DFT results

formula & symmetry & theory & formation energy [eV/atom] \\
\hline
tetragonal Na2LiCoF6 & I4/m, no. 87 & r²SCAN+U & -2.72 \\
orthorhombic V12RuSi3 & Pmmm, no. 47 & r2SCAN & -0.46 \\
monoclinic GaTa(PO4)2(SO4) & Cc, no. 9 & r2SCAN & -2.27 \\
monoclinic C30H32Cl2Cu2N6O2S2 & C2/m, no. 12 & r²SCAN+rVV10 & -0.09 \\